Computed values

Task: estimate the ωB97M-V//ωB97X-D3(BJ) result for the gas-phase addition MoO2(acac)2 + Si2H6 → MoO(SiH3O)(SiH3)(acac)2 (acac: acetylacetonate) (remark: not checked against measurements; a species has a lower, rearranged form).
Answer: heat of reaction ΔH at 298 K -59.0 kJ mol⁻¹, reaction free energy ΔG at 100 °C and 1 bar 9.0 kJ mol⁻¹, reaction free energy ΔG at 200 °C and 1 bar 28.1 kJ mol⁻¹, reaction free energy ΔG at 300 °C and 1 bar 47.3 kJ mol⁻¹ and reaction free energy ΔG at 400 °C and 1 bar 66.4 kJ mol⁻¹